According to r²SCAN, vanadium lead oxide (V6PbO15) (Cm) has a net magnetization of 0.09 Bohr magnetons per atom.